DFT results

When rhombohedral MgCaPH [R-3m, rhombohedral] is calculated with GGA-PBEsol, the E_form is -0.81 eV per atom.
When tetragonal RhLa2Ca2 [P4/mmm, tetragonal] is calculated with HSE (remark: doubtful: it includes the strain energy of another functional's geometry), the E_form is -0.38 eV per atom.
We ran DFT-LDA on cubic InPdTiMg [F-43m, cubic] and found that its E_form is -0.38 eV per atom.
When HfIrPdIn [F-43m] is calculated with AM05, the E_form is -0.67 eV per atom.
When monoclinic ordered Sc2Te0.5Se2.5 [C2, monoclinic] is calculated with OFR2, the E_form is -1.71 eV per atom.
We ran r²SCAN on rhombohedral B7P3As2Sb2 [R3m, rhombohedral] and found that its E_form is -0.03 eV per atom.
When monoclinic Ti2N2O [C2/m, monoclinic] is calculated with vdW-DF-cx (remark: doubtful: it includes the strain energy of another functional's geometry), the E_form is -2.06 eV per atom.
We ran r²SCAN on tetragonal Al2S2Te [I4_1md, tetragonal] and found that its E_form is -1.04 eV per atom.
When orthorhombic AlY5N6 [Cmmm, orthorhombic] is calculated with PET-OMat-S (machine-learned potential), the E_form is -1.54 eV per atom.
We ran PET-OMAD-S (machine-learned potential) on orthorhombic RuTiC [Pmn2_1, orthorhombic] and found that its E_form is -0.48 eV per atom.
We ran r²SCAN on tetragonal Sc4AsS4 [I4/m, tetragonal] and found that its E_form is -2.04 eV per atom.
We ran PET-OMAD-S (machine-learned potential) on Ta4MoW5 [P4/mmm] and found that its E_form is -0.07 eV per atom.